HSE run on ordered In0.25Al0.75P (P-43m, no. 215), Hf substitutional on In, ordered phase of the alloy (remark: spin-orbit coupling matters here, and is left out; less sure for a partly filled d or f shell; the host's gap may be too narrow; this method missed its lab check) finished: transition level above valence band (+1/0) = 1.99 eV, transition level below conduction band (+1/0) = 0.41 eV
GGA-PBEsol run on cluster of 5 Pt atoms on the clean rutile TiO2(110) surface, most stable configuration found, no reaction with the surface (remark: the same calculation in r2SCAN+rVV10 missed its lab check; depends on the slab's thickness) finished: binding energy per atom against isolated adatoms (positive if bound) = 1.81 eV, energy to detach one atom as an isolated adatom = 2.42 eV, energy per atom relative to the bulk metal = 1.89 eV, energy to split into adsorbed clusters of 3 and 2 atoms = 3.04 eV
ωB97M-V with measured sublimation enthalpies run on conversion of one Mo(PF3)6(g) with 2 N2O(g) to Mo(s), releasing 2 POF3(g), 4 PF3(g) and 2 N2(g) (remark: this method missed its lab check) finished: reaction enthalpy at 298 K = -5.41 eV
HSE06 on r²SCAN geometries run on amorphous In-Ga-Zn oxide (In:Ga:Zn = 1:1:2), O atom (neighbours Zn at 1.99 Å (which has 5 O), In at 2.15 Å (6 O), In at 2.16 Å (5 O); 3.19 Å from the defect) at an O vacancy with one H 3.6 Å away (charge 0; as H on metal; the missing O was bonded to 1 In, 1 Ga and 2 Zn; the metals nearest to the vacant site are In at 2.0 Å, In at 2.0 Å, Zn at 2.1 Å, Ga at 2.6 Å and Zn at 3.3 Å) (remark: not checked against measurements; a learned potential made the glass; it may ionize in a larger cell; this form is never the stable one in HSE06) finished: isotropic ¹⁷O hyperfine coupling = -47.8 MHz, principal ¹⁷O hyperfine value (smallest in size) = -40.5 MHz, principal ¹⁷O hyperfine value (middle in size) = -40.6 MHz, principal ¹⁷O hyperfine value (largest in size) = -62.4 MHz
RPBE on r²SCAN+rVV10 geometries run on short-circuited TaN(111)/Hf0.5Zr0.5O2(001)/TaN(111) capacitor with a polar Pca2_1 film and Ta-terminated electrodes, 8 cation layers thick, ordered alloy, rock-salt TaN strained to match the film, abrupt interfaces, single domain, polarization referenced to cubic fluorite, 1/2 extra O per outermost cation at the top interface, polarization pointing toward that interface (remark: not checked against measurements; an electrode reconstructed; an electrode reconstructed in the reference capacitor; includes any change in the interface's reconstruction) finished: energy change from the stoichiometric interface (relative to O2 at 0 K, uncorrected) = -4.03 eV per O added
rev-vdW-DF2 with HSE06 band edges run on In3AlAs4 (P-43m), Er on In's site, an ordered alloy, with the pure elements as reservoirs (remark: the guest's 4f shell is frozen; not checked against measurements) finished: formation energy with Fermi level in mid gap = -0.94 eV, most stable charge with Fermi level in mid gap = 0.00 e
r²SCAN run on O interstitial near the amorphous Al2O3/amorphous In3GaZn2O8 interface, 2.8 Å into the amorphous In3GaZn2O8 from interface 1, bonded to 1 In + 1 O + 1 Zn at charge +2, bonded to 1 Al + 2 In + 1 Zn at charge -2, Fermi level at the VBM of amorphous In3GaZn2O8, against O2 molecules (remark: one site in one model; not checked against measurements) finished: formation energy (charge +1) = 0.29 eV
RPBE run on AlN (P63mc, no. 186), ordered substitutional alloy with O occupying 1/8 of the N sites, wurtzite structure, neutral Al8N7O cell of symmetry P1 (remark: may be of another magnetic state; a metastable form, as the cell has a lower one with no load) finished: mean lattice constant a (of the host's cell) = 3.152 Å, mean lattice constant c (of the host's cell) = 5.122 Å
HISS run on P_Si + H near the Al2O3/Si(001) interface, distance from interface 1 3.2 Å, within Si, upper (001) face adjoining Al2O3 (remark: one site in one model; the passivant doesn't stay bonded at the defect; the same calculation in HSE06 missed its lab check) finished: transition level above valence band of Si (+2/0) = 0.27 eV
r²SCAN run on volume diffusion of Ca in fcc Rh (remark: this method missed its lab check) finished: energy of the substitutional Ca above the most stable state of Ca there = 0.00 eV, energy of the pair of substitutional Ca and a vacancy on Rh sites above the most stable state of Ca there = 1.36 eV
rev-vdW-DF2 run on one W atom adsorbed on θ-TaN(0001) with NH occupying every site of the next N layer (remark: the adatom is metastable, as it's lower once it enters or rearranges the surface; it has partly or wholly broken a bond of the surface; an idealized termination) finished: distance to the nearest H atom (at its lowest site) = 1.79 Å, height above the clean surface's outermost atom (at its lowest site) = -0.01 Å, Bader charge (at its lowest site) = 1.72 e, magnitude of its Hirshfeld spin moment (at its lowest site) = 0.19 μB
r²SCAN run on ZrSi2 (Cmcm), Cu migration by the vacancy mechanism, on Si's site, paired with a vacancy of Si, axes c < a < b finished: Bader charge of Cu (at the transition state) = -0.55 e, magnetic moment of Cu (at the transition state) = 0 μB, relaxation volume (at the transition state) = -0.7 Å³, shortest Cu-Si distance (at the transition state) = 2.24 Å, shortest Cu-Zr distance (at the transition state) = 2.72 Å
PBEsol on rescaled r²SCAN geometries run on Ta2Si (I4/mcm, no. 140), self-supporting film (orientation (101), thickness 1.76 nm), 27 atomic layers thick, Ta surface and Si subsurface layers on each side, 0.34 Å apart before relaxation finished: density of states at the Fermi level = 0.659 states/(eV atom)
r²SCAN run on lateral Mg diffusion within the coincidence-lattice interface of Ir(111) on Ti-terminated TiN(111), 16:13 coincidence cell, rotation angle 13.9°, TiN strained by 0.8% and 0.8% (remark: this method missed its lab check; an idealized interface) finished: energy of the substitutional Mg above the most stable state of Mg there = 0.00 eV
r²SCAN run on 4H-SiC (P63mc, no. 186), vanadium substitutional on Si complexed with a F substitutional on C, 4H polytype, +2 charge state, C1 symmetry finished: bond length F-Si (the shortest at the defect) = 1.863 Å, net spin moment = 2 μB
r²SCAN+rVV10 run on β-Si3N4(0001) terminated with 6.0 NH2 and 6.0 NH groups per nm², reaction Al-N-H* + AlCl3 → Al-N-AlCl2* + HCl (next cycle's ligand exchange; following N-H* + AlMe3 → N-AlMe2* + CH4 and then N-AlMe2* + NH3 → N-AlMe(NH2)* + CH4 and then N-AlMe(NH2)* + NH3 → N-Al(NH2)2* + CH4; the grafted Al is bonded to one N and two NH2 of the surface), slab area 1.50 nm² per cell finished: highest occupied level of the slab (before the step, relative to vacuum) = -4.43 eV, lowest unoccupied level of the slab (before the step, relative to vacuum) = -0.80 eV, highest occupied level of the slab (after the step, with any gaseous product gone, relative to vacuum) = -5.57 eV, lowest unoccupied level of the slab (after the step, with any gaseous product gone, relative to vacuum) = -1.68 eV
harmonic transition-state theory on optB88-vdW//rev-vdW-DF2 run on elementary step SiBr3Cl* → SiBr3* + Cl* on the Si-terminated (210) surface of HfSi (cell with b < c < a) (remark: the same calculation in rev-vdW-DF2 missed its lab check on barriers; the path may rise further; only an estimate, as no saddle converged; further bonds break past the saddle) finished: log10 of the forward rate constant in s⁻¹ (200 °C) = 12.2, log10 of the forward rate constant in s⁻¹ (300 °C) = 12.2, log10 of the forward rate constant in s⁻¹ (400 °C) = 12.2, log10 of the backward rate constant in s⁻¹ (300 °C, per site at unit coverages) = -9.5, log10 of the reaction probability per collision from the gas (300 °C) = 0.0
r²SCAN run on C diffusion along the Σ7 (111) twist grain boundary in fcc Cu (remark: this method missed its lab check) finished: migration barrier of the interstitial C (along [3-2-1]) = 0.78 eV, migration barrier of the interstitial C (along [14-5]) = 0.78 eV
r²SCAN+rVV10 run on GaN in the NaCl (B1) structure containing 8.33% magnesium and 8.33% germanium on the metal sites, cell and ions relaxed to zero stress, single Ga40Mg4Ge4N48 SQS cell finished: effective coordination number of N = 5.9, mean bond length of N = 2.102 Å
ωB97X-D3(BJ) run on transition state of the gas-phase silylation Ni(Me-amd)2 + SiH4 → Ni(Me-amd)(SiH3) + HMe-amd, singlet path; HMe-amd: N,N'-dimethylacetamidine, Me-amd: N,N'-dimethylacetamidinate finished: H-N distance (forming bond) = 1.63 Å, H-N Mayer bond order (forming bond) = 0.18
HSE06 on r²SCAN geometries run on a-In-Zn-O (cation ratio In:Zn = 2:1), O atom (bonded to 3 In and 1 Zn; 3.90 Å from the defect) at an O vacancy holding two H (charge 0; as two H on metals; the missing O was bonded to 4 In; nearest metals In at 1.9 Å, In at 2.1 Å, In at 2.4 Å, In at 2.6 Å and In at 3.4 Å) (remark: such values missed their lab check; a learned potential made the glass) finished: quadrupole coupling C_Q of ¹⁷O = 3.82 MHz
r²SCAN molecular dynamics run on (2×1)-reconstructed Si0.5Ge0.5(100) surface with every dimer atom capped by a single Cl, recoil ejection of SiCl from the surface, outward-normal kick to the whole SiCl group, 2 Si-Si and 1 Si-Ge bonds to the surface, Si 2.10 Å below the highest atom, 1.22 nm² cell, 0 K, one trajectory, 8.721 eV recoil finished: largest displacement in the slab (as the SiCl comes clear) = 0.96 Å
rev-vdW-DF2 run on bare GaN(10-10), ordered monolayer of the thiol C4H10S (R-SH → RS* + H*, R = butyl, H* on a surface anion), 4.06 molecules per nm², 2 per cell (remark: not checked against measurements) finished: reaction energy per molecule (from the uncoated surface and the gas, negative if favourable) = -2.96 eV, reaction energy per area (from the uncoated surface and the gas, negative if favourable) = -12.0 eV/nm²
LAK on r²SCAN geometries run on a-In-Zn-O (cation ratio In:Zn = 1:1), In atom (neighbours O at 2.05, 2.13 and 2.21 Å; nearest metal Zn at 2.95 Å; 2.86 Å from the defect) with the most spin in its sphere at an O vacancy holding one H (charge 0; as H on metal; the missing O was bonded to 2 In and 1 Zn; nearest metals Zn at 1.9 Å, In at 2.1 Å, In at 2.9 Å, In at 3.2 Å and In at 3.4 Å) (remark: a learned potential made the glass; it may ionize in a larger cell; this form is never the stable one in HSE06) finished: net s spin on the atom (in its PAW sphere) = 0.241 electrons, net p spin on the atom (in its PAW sphere) = 0.106 electrons, net d spin on the atom (in its PAW sphere) = -0.014 electrons
HSE06-D3//r²SCAN+rVV10 run on MeOH adsorbed on bare GaP(110), coverage 0.80 per nm², intact (remark: the same calculation in r2SCAN+rVV10 missed its lab check) finished: adsorption energy (negative if bound) = -1.09 eV
DD-r²SCAN run on baddeleyite-type HfO2, Al–Al complex (Al(Hf)–Al(Hf)), N↑ − N↓ equivalent to 0 μB at q = 0 and 1 μB at q = -1, higher-lying local minimum at q = -1 (remark: one charge is never the lowest (negative U)) finished: transition level above valence band (0/-1) = 2.67 eV, transition level below conduction band (0/-1) = 3.91 eV
r²SCAN run on interstitial O near the interface of HfO2 on Ge(001), 0.5 Å into the Ge from interface 1, the upper (001) face of Ge against HfO2, bonded to 2 Ge at charge +2, bonded to 1 Ge + 1 Hf at charge -2, Fermi level at the VBM of Ge, against O2 molecules (remark: one site in one model; the defect moves or rebonds away from this site; its depth differs with its charge; not checked against measurements) finished: formation energy (charge -1) = -1.86 eV, formation energy (charge -2) = -1.76 eV
HSE06-D3(BJ) on r²SCAN+rVV10 geometries run on 2L H-WTe2 (parallel, AbA BcB → AbA CaC sliding), stacking sequence read from the bottom up, capital letters denote anions (remark: not checked against measurements) finished: change in the electrostatic potential step (vacuum above minus below) = 97.4 mV, switchable 2D polarization (half the magnitude of the change in the vertical dipole per area) = 0.431 pC/m
rev-vdW-DF2 run on the reaction 3 HfI4(g) + 4 NH3(g) → Hf3N4(s) + 12 HI(g) (remark: this method missed its lab check, putting depositions too far uphill) finished: electronic reaction energy = 6.26 eV, reaction free energy with each gas at 1 bar (200 °C) = 2.20 eV, reaction free energy with each gas at 1 bar (300 °C) = 1.67 eV, reaction free energy with each gas at 1 bar (400 °C) = 1.13 eV
r²SCAN run on FeAl (Pm-3m, no. 221), (100) surface, 17.0 Å asymmetric slab, cleavage between layers 1.42 Å apart, Fe outermost on one side, Al on the other, 5.68 Å by 5.68 Å reconstructed cell, for the Al at depth 1.10 Å on the Fe-terminated side (remark: a lower, probably false magnetic state was set aside) finished: Bader charge = 1.30 e, shortest Al-Fe distance = 2.573 Å
optB88-vdW//rev-vdW-DF2 run on SiHCl3 on Si-terminated Mo3Si(110) with 7.4 Br atoms per nm² preadsorbed, cell cross-section 1.35 nm^2 (remark: the same calculation in rev-vdW-DF2 missed its lab check on clean surfaces; it binds differently on the clean surface) finished: change in adsorption energy from the clean surface (positive if weaker) = 0.12 eV
BEEF-vdW on rev-vdW-DF2 geometries run on bare tetragonal SrTiO3(001), SrO-ended, ordered monolayer of the phosphonic acid C4H11O3P (R-PO(OH)2 → RPO3H* + H*, R = butyl, H* on a surface anion), Γ = 2.2 molecules nm⁻², 2/cell (remark: this kind of calculation missed its lab check; such changes were mostly too negative; protons moved, so the layer isn't quite the equation's product; includes a rearrangement of the surface) finished: change in work function on coating (the step in the vacuum level, with no band bending) = 2.00 eV